DFT results

Calculations on Ti2S3Se (P3m1, no. 156) with r²SCAN+D3(BJ) yield a density of 3.838 g/cm³, a mean distance to the nearest neighbour of 2.455 Å, a lattice constant a of 3.369 Å, a lattice constant c of 11.92 Å and a mean distance from the Ti site to its 6 nearest neighbours of 2.468 Å. Calculations on Sc2In2Sb3F3 (C2, no. 5) with r2SCAN yield a density of 4.807 g/cm³, a mean distance to the nearest neighbour of 2.419 Å, a lattice constant a of 12.08 Å, a lattice constant b of 6.362 Å, a lattice constant c of 7.581 Å and a β of the conventional cell of 118.4 °. With r2SCAN, we obtain for Sr2La2ZnW2O12 (R-3m, no. 166) a density of 7.388 g/cm³, a mean distance to the nearest neighbour of 2.070 Å, a lattice constant a of 5.596 Å, a lattice constant c of 26.81 Å and a mean distance from the Zn site to its 6 nearest neighbours of 2.035 Å. With PBEsol, we obtain for rocksalt rubidium fluoride (+1% uniaxial strain along [001]) a density of 3.906 g/cm³, a mean distance to the nearest neighbour of 2.800 Å, a shortest distance from Rb to its first shell of neighbours of 2.800 Å, a longest distance from Rb to its first shell of neighbours of 2.833 Å and a mean transverse strain of -0.173 %. Experiment gives unstrained RbF (NaCl structure, Fm-3m) a density of 3.8665 g/cm³. With r2SCAN, we obtain for La3Ag2NiGa2Sn (Cm) a density of 7.532 g/cm³, a mean distance to the nearest neighbour of 2.864 Å, a lattice constant a of 15.10 Å, a lattice constant b of 8.416 Å, a lattice constant c of 7.593 Å and a β of the conventional cell of 119.8 °. Calculations on Hf5Ga2Ge3 (R-3m, no. 166) with r2SCAN yield a density of 10.27 g/cm³, a mean distance to the nearest neighbour of 2.693 Å, a lattice constant a of 3.730 Å, a lattice constant c of 50.32 Å and a mean distance from the Ge site to its 6 nearest neighbours of 2.668 Å. Calculations on MnNiGe4 (P4/mmm, no. 123) with r2SCAN yield a density of 7.096 g/cm³, a mean distance to the nearest neighbour of 2.535 Å, a lattice constant a of 2.897 Å, a lattice constant c of 11.27 Å and a mean distance from the Ge site to its 5 nearest neighbours of 2.564 Å. Calculations on EuMg5 (Cmmm, no. 65) with PBEsol (remark: not the ground state) yield a density of 3.033 g/cm³, a mean distance to the nearest neighbour of 3.120 Å, a lattice constant a of 5.192 Å, a lattice constant b of 11.19 Å, a lattice constant c of 5.155 Å and a shortest distance from Mg to another atom of 3.056 Å. Measurements on EuMg5 (P63/mmc) find a density of 2.7 g/cm³ (X-ray density, X-ray diffraction).